Calculated properties

| formula | system | theory | remark | result |
|---|---|---|---|---|
| bare (110) face of tungsten | inhibitor layer of diethyl sulfide (bound by Et2S → C2H5S* + C2H5*), surface cell area 1.48 nm² | rev-vdW-DF2//r2SCAN+rVV10 | r2SCAN+rVV10 missed its lab check on layers' densities and losses | saturation coverage θ_sat (filled until no sites remain or further molecules gain over 2.0 eV less than the first) 2.7 molecules per nm² |
| amorphous Al2O3 surface with an OH density of 7.2 nm⁻² | inhibitor layer of ethanol (bound by EtOH + OH* → C2H5O* + H2O), surface cell area 1.11 nm² | HSE06-D3(BJ)//r2SCAN+rVV10 | r2SCAN+rVV10 missed its lab check on layers' densities and losses; one patch of a glass that a learned potential made; the slab has a lower form | saturation coverage θ_sat (filled until no sites remain or further molecules gain over 0.6 eV less than the first) 5.4 molecules per nm² |
| bare (110) face of molybdenum | inhibitor layer of butanoic acid (bound by nPrCOOH → C4H7O* + O* + ½ H2), surface cell area 1.54 nm² | r2SCAN+rVV10 | this method missed its lab check on layers' densities and losses; the first product reacted further | saturation coverage θ_sat (filled until no sites remain or further molecules gain over 1.9 eV less than the first) 3.9 molecules per nm² |
| pristine TiN(100) | inhibitor layer of butylsilane (bound by SiH3(nBu) → SiC4H11* + ½ H2), surface cell area 1.78 nm² | optB88-vdW//r2SCAN+rVV10 | r2SCAN+rVV10 missed its lab check on layers' densities and losses; its electronic state is in doubt; the full layer is unfavourable at 200 °C and 100 Pa | saturation coverage θ_sat (filled until no sites remain or further molecules gain over 0.5 eV less than the first) 5.6 molecules per nm² |
| amorphous SiO2 surface with an OH density of 4.1 nm⁻² | inhibitor layer of hexafluoroacetylacetone (enol) (bound by Hhfac + OH* → C5HO2F6* + H2O), surface cell area 1.45 nm² | rev-vdW-DF2//r2SCAN+rVV10 | r2SCAN+rVV10 missed its lab check on layers' densities and losses; one patch of a glass that a learned potential made; the full layer is unfavourable at 200 °C and 100 Pa; the slab has a lower form; this layer may not form | saturation coverage θ_sat (filled until no sites remain or further molecules gain over 0.5 eV less than the first) 2.8 molecules per nm² |
| amorphous TiO2 surface with an OH density of 4.1 nm⁻² | inhibitor layer of butanethiol (bound by BuSH + OH* → C4H9S* + H2O), surface cell area 1.46 nm² | r2SCAN+rVV10 | this method missed its lab check on layers' densities and losses; one patch of a glass that a learned potential made; the full layer is unfavourable at 200 °C and 100 Pa | saturation coverage θ_sat (filled until no sites remain or further molecules gain over 0.6 eV less than the first) 2.7 molecules per nm² |
| amorphous HfO2 surface with an OH density of 6.7 nm⁻² | inhibitor layer of acetylacetone (enol) (bound by Hacac + OH* → C5H7O2* + H2O), surface cell area 1.19 nm² | optB88-vdW//r2SCAN+rVV10 | r2SCAN+rVV10 missed its lab check on layers' densities and losses; one patch of a glass that a learned potential made | saturation coverage θ_sat (filled until no sites remain or further molecules gain over 1.1 eV less than the first) 3.3 molecules per nm² |
| bare (111) face of copper | inhibitor layer of butanethiol (bound by BuSH → C4H9S* + ½ H2), surface cell area 1.48 nm² | optB88-vdW//r2SCAN+rVV10 | r2SCAN+rVV10 missed its lab check on layers' densities and losses | saturation coverage θ_sat (filled until no sites remain or further molecules gain over 1.1 eV less than the first) 6.1 molecules per nm² |
| amorphous MoO3 with 4.1 OH per nm² (a model of molybdenum's native oxide) | inhibitor layer of aniline (bound by aniline + OH* → C6H6N* + H2O), 1.46 nm² cell | optB88-vdW//r2SCAN+rVV10 | r2SCAN+rVV10 missed its lab check on layers' densities and losses; one patch of a glass that a learned potential made; this layer may not form | saturation coverage θ_sat (filled until no sites remain or further molecules gain over 0.5 eV less than the first) 2.7 molecules per nm² |
| Si(100)-(2×1), with one H on each dimer atom | inhibitor layer of butanal (bound by butanal + H* → C4H9O*), 1.18 nm² cell | HSE06-D3(BJ)//r2SCAN+rVV10 | r2SCAN+rVV10 missed its lab check on layers' densities and losses; this layer may not form | saturation coverage θ_sat (filled until no sites remain or further molecules gain over 0.5 eV less than the first) 5.9 molecules per nm² |
| bare (0001) face of cobalt | inhibitor layer of (dimethylamino)trimethylsilane (bound by SiMe3(NMe2) → SiC5H14N* + ½ H2), surface cell area 1.47 nm² | rev-vdW-DF2//r2SCAN+rVV10 | r2SCAN+rVV10 missed its lab check on layers' densities and losses | saturation coverage θ_sat (filled until no sites remain or further molecules gain over 0.5 eV less than the first) 2.0 molecules per nm² |
| bare Ru(0001) | inhibitor layer of diethyl sulfide (bound by Et2S → C2H5S* + C2H5*), 1.57 nm² cell | optB88-vdW//r2SCAN+rVV10 | r2SCAN+rVV10 missed its lab check on layers' densities and losses; this form may be reached only by further steps | saturation coverage θ_sat (filled until no sites remain or further molecules gain over 1.7 eV less than the first) 3.2 molecules per nm² |
| bare (111) face of iridium | inhibitor layer of aniline (bound by aniline → aniline*), surface cell area 1.59 nm² | r2SCAN+rVV10 | this method missed its lab check on layers' densities and losses; one more molecule would fit | saturation coverage θ_sat (filled until no sites remain or further molecules gain over 1.1 eV less than the first) 1.3 molecules per nm² |
| hydroxylated m-ZrO2(-111) surface (4.5 bridging OH/nm²) | inhibitor layer of aniline (bound by aniline + OH* → C6H6N* + H2O), surface cell area 1.33 nm² | HSE06-D3(BJ)//r2SCAN+rVV10 | r2SCAN+rVV10 missed its lab check on layers' densities and losses | saturation coverage θ_sat (filled until no sites remain or further molecules gain over 0.5 eV less than the first) 2.3 molecules per nm² |
| amorphous WO3 with 4.1 OH/nm² (model of the native oxide on W) | inhibitor layer of butanethiol (bound by BuSH + OH* → C4H9S* + H2O), surface cell area 1.46 nm² | HSE06-D3(BJ)//r2SCAN+rVV10 | r2SCAN+rVV10 missed its lab check on layers' densities and losses; one patch of a glass that a learned potential made; the full layer is unfavourable at 200 °C and 100 Pa; this layer may not form | saturation coverage θ_sat (filled until no sites remain or further molecules gain over 0.5 eV less than the first) 2.7 molecules per nm² |
| bare Pt(111) | inhibitor layer of butylphosphonic acid (bound by BuPO3H2 → PC4H10O3* + ½ H2), 1.67 nm² cell | optB88-vdW//r2SCAN+rVV10 | r2SCAN+rVV10 missed its lab check on layers' densities and losses; the full layer is bonded otherwise than a lone molecule | saturation coverage θ_sat (filled until no sites remain or further molecules gain over 0.6 eV less than the first) 4.8 molecules per nm² |
| wurtzite-structure (B4) CoO(0001) with 5.7 bridging OH per nm², standing in for the native oxide of cobalt | inhibitor layer of (dimethylamino)trimethylsilane (bound by SiMe3(NMe2) + H* → SiC3H9* + C2H7N), surface cell area 1.40 nm² | optB88-vdW//r2SCAN+rVV10 | r2SCAN+rVV10 missed its lab check on layers' densities and losses; this layer may not form; this method nearly closes the oxide's gap | saturation coverage θ_sat (filled until no sites remain or further molecules gain over 0.5 eV less than the first) 2.8 molecules per nm² |